Calculated properties

amorphous indium gallium zinc oxide (In:Ga:Zn = 1:1:2 in atomic ratio) with interstitial hydrogen, realization no. 1 of the 162-atom cell / DD-PBE0 (remark: a learned potential made the glass; the activation energy is too high, to judge by measurements) / activation energy for long-range migration out of the deepest trap site, charge +1: 1.36 eV
an O vacancy in amorphous InGaZnO4 (cooled at 3 K/ps), 168-atom sample no. 5 / HISS (remark: a learned potential made the glass; not checked against measurements) / activation energy for long-range migration out of the deepest trap site, charge +2: 1.52 eV